Calculated properties

formula; symmetry; theory; result
Na2HgZnBr6 (sodium mercury zinc bromide); R32; r2SCAN+rVV10; effective mass of electrons 0.55 m_0
PoS (polonium sulfide); P1; r2SCAN+rVV10; "average atomic basin volume of polonium from Bader analysis 32.7 Å3; average atomic basin volume of sulfur from Bader analysis 25.3 Å3"
C6H4O2NCl (chloronitrobenzene); P-1; r2SCAN+rVV10; "H–O nearest-neighbor distance 1.01 Å; C–H nearest-neighbor distance 1.08 Å; C–O nearest-neighbor distance 1.23 Å; C–N nearest-neighbor distance 1.32 Å; distance between nearest carbon atoms 1.38 Å; C–Cl nearest-neighbor distance 1.74 Å"
C13H17N3O (aminopyrine); Cc; r2SCAN+rVV10; "shear modulus 5.8 GPa; E-modulus 15.0 GPa; Poisson ratio 0.29; D_calc 1.34 g cm⁻³; bulk modulus 11.7 GPa; universal anisotropy 2.0"
Cu2MnAsO6; P1; HSE06; calculated band gap 0.97 eV
pyrite-type osmium(IV) oxide; -; r2SCAN; "Os 5d contribution to N(EF) in states per eV per Os atom 0.92; O 2p contribution to N(EF) in states per eV per O atom 0.17"
Y-Rh-Al compound Y2RhAl3; P63/mmc; r2SCAN; "stiffness coefficient c11 176 GPa; stiffness coefficient c12 55.8 GPa; stiffness coefficient c13 64.1 GPa; stiffness coefficient c33 203 GPa; stiffness coefficient c44 72.3 GPa"
HgMnTeO6; P312; r2SCAN+U; mean atomic volume 12.3 Å³/atom
Mg2CdO3 (magnesium cadmium oxide); P-3m1; r2SCAN; bulk elastic modulus 158 GPa
Tm-Cr-Al compound TmCr4Al8; I4/mmm; r2SCAN; "electron occupation of the 5d subshell per thulium atom 2.2; occupied Tm 5d band centre relative to EF -2.50 eV; electron occupation of the 3d subshell per chromium atom 5.1; occupied Cr 3d band centre relative to EF -2.47 eV; electron occupation of the 3p subshell per aluminum atom 2.2; occupied Al 3p band centre relative to EF -3.69 eV"
NbRu3P2 (niobium ruthenium phosphide); Pmc21; r2SCAN; "electron occupation of the 4d subshell per niobium atom 4.2; occupied Nb 4d band centre relative to EF -3.18 eV; electron occupation of the 4d subshell per ruthenium atom 7.2; occupied Ru 4d band centre relative to EF -3.15 eV; electron occupation of the 3p subshell per phosphorus atom 3.4; occupied P 3p band centre relative to EF -5.75 eV"
In2V2O7 (indium vanadium oxide); Cm; r2SCAN+U; "electron occupation of the 2p subshell per oxygen atom 4.9; oxygen 2p band centre (filled states only, valence band top at zero) -4.46 eV"